DFT results

r2SCAN gives Fe12GaSi3 in R-3m a Si 3p electron count per atom (filled states) of 3.2 and a DOS-weighted average of E − E_F over occupied Si 3p states of -4.69 eV.

r2SCAN predicts that Ba₄PtTi₃O₁₂ in No. 156 has an O 2p electron count per atom (filled states) of 5.1 and a DOS-weighted average of E − E_VBM over occupied O 2p states of -3.02 eV.

r2SCAN predicts that CrMn₄Rh₁₀Ga₅ in No. 166 has a Cr 3d electron count per atom (filled states) of 4.8, a DOS-weighted average of E − E_F over occupied Cr 3d states of -2.39 eV, a Mn 3d electron count per atom (filled states) of 5.5, a DOS-weighted average of E − E_F over occupied Mn 3d states of -2.84 eV, a Rh 4d electron count per atom (filled states) of 8.4 and a DOS-weighted average of E − E_F over occupied Rh 4d states of -2.85 eV.

r2SCAN+rVV10 predicts that BiGaV₂S₆ in No. 11 has a Bi 6s electron count per atom (filled states) of 1.9, a DOS-weighted average of E − E_VBM over occupied Bi 6s states of -10.77 eV, a Bi 6p electron count per atom (filled states) of 2.2, a Ga 4s electron count per atom (filled states) of 1.0, a DOS-weighted average of E − E_VBM over occupied Ga 4s states of -8.29 eV and a Ga 4p electron count per atom (filled states) of 1.7.

r2SCAN gives Sr₂IrGe₂ in No. 12 an Ir 5d electron count per atom (filled states) of 8.3, a DOS-weighted average of E − E_F over occupied Ir 5d states of -2.61 eV, a Ge 4s electron count per atom (filled states) of 1.6, a DOS-weighted average of E − E_F over occupied Ge 4s states of -8.46 eV, a Ge 4p electron count per atom (filled states) of 3.3 and a DOS-weighted average of E − E_F over occupied Ge 4p states of -2.41 eV.

r2SCAN predicts that Pd₂Ag₅ in No. 12 has a Pd 4d electron count per atom (filled states) of 9.6, a DOS-weighted average of E − E_F over occupied Pd 4d states of -2.14 eV, an Ag 4d electron count per atom (filled states) of 9.9 and a DOS-weighted average of E − E_F over occupied Ag 4d states of -4.59 eV.

r2SCAN predicts that SrZn₂GeSi in No. 107 has a Si 3p electron count per atom (filled states) of 3.8 and a DOS-weighted average of E − E_F over occupied Si 3p states of -3.46 eV.

r2SCAN predicts that CePdSb in No. 194 has a Sb 5s electron count per atom (filled states) of 1.5, a DOS-weighted average of E − E_VBM over occupied Sb 5s states of -10.03 eV, a Sb 5p electron count per atom (filled states) of 3.7 and a DOS-weighted average of E − E_VBM over occupied Sb 5p states of -3.09 eV.

r2SCAN predicts that La₃Nb₈O₂₄ in No. 12 has an O 2p electron count per atom (filled states) of 4.8 and a DOS-weighted average of E − E_F over occupied O 2p states of -5.15 eV.

r2SCAN gives Sr2Pt3ZnGe4 in P-4m2 a Pt 5d electron count per atom (filled states) of 9.1, a DOS-weighted average of E − E_F over occupied Pt 5d states of -3.72 eV, a Zn 3d electron count per atom (filled states) of 10, a DOS-weighted average of E − E_F over occupied Zn 3d states of -7.56 eV, a Ge 4s electron count per atom (filled states) of 1.6 and a DOS-weighted average of E − E_F over occupied Ge 4s states of -8.87 eV.

r2SCAN predicts that Ti4CN in P21/c has a Ti 3d electron count per atom (filled states) of 2.8, a DOS-weighted average of E − E_F over occupied Ti 3d states of -1.91 eV, a C 2p electron count per atom (filled states) of 3.4, a DOS-weighted average of E − E_F over occupied C 2p states of -3.46 eV, a N 2p electron count per atom (filled states) of 4.2 and a DOS-weighted average of E − E_F over occupied N 2p states of -5.18 eV.

r2SCAN predicts that LaRhZn₂ in No. 63 has a Zn 3d electron count per atom (filled states) of 10 and a DOS-weighted average of E − E_F over occupied Zn 3d states of -7.18 eV.

r2SCAN predicts that Hf5Fe4Ir in P4/mmm has a Hf 5d electron count per atom (filled states) of 3.1, a DOS-weighted average of E − E_F over occupied Hf 5d states of -2.56 eV, a Fe 3d electron count per atom (filled states) of 6.9, a DOS-weighted average of E − E_F over occupied Fe 3d states of -1.66 eV, an Ir 5d electron count per atom (filled states) of 7.9 and a DOS-weighted average of E − E_F over occupied Ir 5d states of -3.75 eV.

r2SCAN+rVV10 predicts that Fr2LiBiI6 in Fm-3m has a Bi 6s electron count per atom (filled states) of 2.0, a DOS-weighted average of E − E_VBM over occupied Bi 6s states of -10.12 eV, a Bi 6p electron count per atom (filled states) of 2.3, an I 5p electron count per atom (filled states) of 5.5 and a DOS-weighted average of E − E_VBM over occupied I 5p states of -1.17 eV.

r2SCAN+rVV10 gives C₇H₆CuIN₄ in No. 2 a H 1s electron count per atom (filled states) of 0.6, a DOS-weighted average of E − E_VBM over occupied H 1s states of -7.61 eV, an I 5p electron count per atom (filled states) of 5.6 and a DOS-weighted average of E − E_VBM over occupied I 5p states of -2.27 eV.

r2SCAN+rVV10 gives C15H18O4 in P21 a C 2p electron count per atom (filled states) of 2.8, a DOS-weighted average of E − E_VBM over occupied C 2p states of -4.55 eV, a H 1s electron count per atom (filled states) of 0.7, a DOS-weighted average of E − E_VBM over occupied H 1s states of -4.97 eV, an O 2p electron count per atom (filled states) of 4.5 and a DOS-weighted average of E − E_VBM over occupied O 2p states of -3.87 eV.

r2SCAN gives TiAg3Au12 in P4/mmm a Ti 3d electron count per atom (filled states) of 2.9, a DOS-weighted average of E − E_F over occupied Ti 3d states of -2.03 eV, an Ag 4d electron count per atom (filled states) of 9.9, a DOS-weighted average of E − E_F over occupied Ag 4d states of -4.54 eV, an Au 5d electron count per atom (filled states) of 9.7 and a DOS-weighted average of E − E_F over occupied Au 5d states of -4.44 eV.

r2SCAN predicts that BaSc₂Pt₂ in No. 139 has a Ba 5p electron count per atom (filled states) of 6.0, a DOS-weighted average of E − E_F over occupied Ba 5p states of -13.84 eV, a Sc 3d electron count per atom (filled states) of 1.8, a DOS-weighted average of E − E_F over occupied Sc 3d states of -2.43 eV, a Pt 5d electron count per atom (filled states) of 9.1 and a DOS-weighted average of E − E_F over occupied Pt 5d states of -3.80 eV.

r2SCAN predicts that Ta6CoAs2 in P-62m has an As 4p electron count per atom (filled states) of 3.6 and a DOS-weighted average of E − E_F over occupied As 4p states of -5.42 eV.

r2SCAN gives La2Sc2O5 in Imma an O 2p electron count per atom (filled states) of 4.9 and a DOS-weighted average of E − E_F over occupied O 2p states of -5.60 eV.

r2SCAN+U predicts that VO2Te in C2/m has a Te 5p electron count per atom (filled states) of 3.1 and a DOS-weighted average of E − E_F over occupied Te 5p states of -4.35 eV.

r2SCAN gives CeCo2GeN in Cmcm a Ge 4s electron count per atom (filled states) of 1.4, a DOS-weighted average of E − E_F over occupied Ge 4s states of -9.42 eV, a Ge 4p electron count per atom (filled states) of 3.0, a DOS-weighted average of E − E_F over occupied Ge 4p states of -3.54 eV, a N 2p electron count per atom (filled states) of 4.0 and a DOS-weighted average of E − E_F over occupied N 2p states of -4.56 eV.

r2SCAN+rVV10 gives Rb₂K₂BeP₂ in No. 166 a Rb 4p electron count per atom (filled states) of 6.0, a DOS-weighted average of E − E_VBM over occupied Rb 4p states of -11.71 eV, a K 3p electron count per atom (filled states) of 6.0, a DOS-weighted average of E − E_VBM over occupied K 3p states of -14.49 eV, a P 3p electron count per atom (filled states) of 4.5 and a DOS-weighted average of E − E_VBM over occupied P 3p states of -0.93 eV.

r2SCAN gives Sc6Pd2S in P21/c a Sc 3d electron count per atom (filled states) of 1.8, a DOS-weighted average of E − E_F over occupied Sc 3d states of -1.53 eV, a Pd 4d electron count per atom (filled states) of 9.2, a DOS-weighted average of E − E_F over occupied Pd 4d states of -3.68 eV, a S 3p electron count per atom (filled states) of 4.7 and a DOS-weighted average of E − E_F over occupied S 3p states of -5.38 eV.